## Ba3PN (P63/mmc, hexagonal)
r²SCAN+rVV10 results
Ba 5p orbital occupancy per atom: 5.9
barycentre of the filled part of the Ba 5p band referenced to the valence band edge Ev: -13.15 eV
P 3p orbital occupancy per atom: 4.8
barycentre of the filled part of the P 3p band referenced to the valence band edge Ev: -1.01 eV
N 2p orbital occupancy per atom: 4.7
barycentre of the filled part of the N 2p band referenced to the valence band edge Ev: -1.30 eV

## Hf3Pd2Al4 (C2/m, monoclinic)
r2SCAN results
Hf 5d orbital occupancy per atom: 3.1
occupied Hf 5d band center relative to the Fermi level: -2.29 eV
Pd 4d orbital occupancy per atom: 9.2
occupied Pd 4d band center relative to the Fermi level: -3.95 eV
Al 3p orbital occupancy per atom: 2.3
occupied Al 3p band center relative to the Fermi level: -3.12 eV

## LaPd4In2Ga (R-3m, rhombohedral)
r2SCAN results
Ga 4p orbital occupancy per atom: 2.1
occupied Ga 4p band center relative to the Fermi level: -4.12 eV

## C16H20O3S (Cc, monoclinic)
r²SCAN+rVV10 results
S 3p orbital occupancy per atom: 1.6
barycentre of the filled part of the S 3p band referenced to the valence band edge Ev: -7.15 eV